r2SCAN with HSE06 band edges predicts that a vacant magnesium site (Vac_{Mg}) in monoclinic Mg6SeS5 (No. 12) (8j site at (0.24, 0.33, 0.75), most favorable growth conditions for the defect) has a formation energy with Fermi level in mid gap of 0.46 eV.